DFT results

r²SCAN+SOC run on CaZrN2 (space group #74) (remark: doubtful: it includes the strain energy of another functional's geometry) finished: heat of formation = -1.63 eV atom⁻¹
DFT (PBEsol) run on Ag3CuIn4Te8 (space group P-4) (remark: doubtful: the gap is so narrow that the bands may be crossed or inverted) finished: calculated bandgap = 0.06 eV